La$_{3}$AuAl$_{3}$Si$_{2}$ (lanthanum gold aluminum silicide) in P$\bar{6}$2m by PBEsol -> wavenumber of the lowest-lying optical phonon at the Brillouin zone centre (negative if imaginary) 55.37 1/cm, 300 K lattice-scattering resistivity in the basal plane 101.5 μΩ cm, phonon contribution to the c-axis resistivity at 300 K 203.5 μΩ cm, dimensionless electron–phonon coupling λ$_{el}$-ph 0.941, electronic mean free path ℓ at 300 K 2.635 nm
As4 Ga1 In4 Sb1 in I$\bar{4}$m2 by PBEsol -> computed band gap E$_{g}$ 0.00 eV
GaIn$_{4}$N$_{5}$ (gallium indium nitride) in Imm2 by r2SCAN -> E$_{form}$ -0.17 eV/atom
GaSc$_{4}$N$_{5}$ (gallium scandium nitride) in Imm2 by r2SCAN -> hole effective mass (harmonic mean over directions) 2.503 m_0
VW intermetallic in P4/nmm by r2SCAN -> 300 K lattice-scattering resistivity in the basal plane 9.585 μΩ cm, phonon contribution to the c-axis resistivity at 300 K 9.060 μΩ cm, dimensionless electron–phonon coupling λ$_{el}$-ph 0.584, electronic mean free path ℓ at 300 K 7.582 nm
SrMg$_{4}$S$_{5}$ (strontium magnesium sulfide) in C2/m by MACE-MPA-0 (machine-learned potential) -> E$_{form}$ -1.52 eV/atom
Br1 Cs3 F2 in P$\bar{3}$m1 by PBEsol -> wavenumber of the lowest-lying optical phonon at the Brillouin zone centre (negative if imaginary) 37.53 1/cm, one-third of the trace of the high-frequency dielectric tensor 2.614, mean long-wavelength refractive index 1.617, extraordinary minus ordinary refractive index 0.017
B2 Ba1 O7 Sb2 in R32 by SevenNet-l3i5+D3(BJ) (machine-learned potential) -> G$_{VRH}$ 29.80 GPa, aggregate Young's modulus Y (VRH) 79.68 GPa, stiffness matrix element C11 154.9 GPa, stiffness matrix element C12 79.10 GPa, stiffness matrix element C13 47.86 GPa, stiffness matrix element C33 102.2 GPa